MoTa₅N₆ (P6̄)
functional: SCAN+rVV10
density of states N(E) averaged over approximately EF ± 0.4 eV: 0.283 states/eV per atom

Ta₂TiSi₂ (P4/mbm), (100) face, 9.9 Å film
functional: r2SCAN
density of states N(E) averaged over approximately EF ± 0.2 eV: 0.682 states/eV per atom

Au3Ag3Ga (P63/m)
functional: PET-OMat-S (machine-learned potential)
bulk modulus B: 100 GPa

IrAg₂BaF₈ (P2/m)
functional: r2SCAN
remark: doubtful
density of states N(E) averaged over approximately EF ± 0.4 eV: 0.302 states/eV per atom

Mo₅W₄ (I4/mmm), rhenium dopant on a tungsten site, 1 in 12
functional: HSE06
density of states N(E) averaged over approximately EF ± 0.4 eV: 0.450 states/eV per atom

WCa₂O₅ (C2), (001) face, 21.5 Å film
functional: BLYP
valence band maximum below the vacuum level: 4.86 eV

NbVO5 (Pnma), Hf substituting for Nb, 1 in 4
functional: PBEsol
remark: doubtful
substitutional energy: 0.17 eV

copper(I) telluride (Cu₂Te) (Cmcm), freestanding sheet, 2 layers
functional: r2SCAN+D3(BJ)
average nearest-neighbour interatomic distance: 2.531 Å
thickness excluding van der Waals radii: 13.55 Å
mean layer spacing: 8.095 Å

AlIrW₆ (Pm3̄), tin dopant on an aluminum site, 1 in 4
functional: PBEsol
density of states N(E) averaged over approximately EF ± 0.4 eV: 0.730 states/eV per atom

MnPbAg₂Cl₆ (R3̄)
functional: r2SCAN+rVV10
volume: 25.3 Å3/atom

CoRuMnV (F4̄3m), (110) face, 6.2 Å film
functional: r2SCAN
remark: doubtful
magnetic moment: 1.04 μB/atom

ordered Cd₀.₈Hg₀.₂S₀.₈Te₀.₂ (Cm)
functional: Stillinger-Weber (force field)
volume: 26.5 Å3/atom

Nb6MoRu (I4/mmm), Au substituting for Ru, 1 in 4
functional: r2SCAN
substitutional energy: 1.03 eV

Y4N2Te3 (C2/m)
functional: PBEsol
average electron effective mass: 0.46 m_e

Ni₂PtCo₃ (C2/m)
functional: PBEsol
magnetic moment: 1.12 μB/atom

CaRb₂Br₄ (C2/m), (110) face, 8.2 Å film
functional: HISS
calculated Eg (direct): 5.781 eV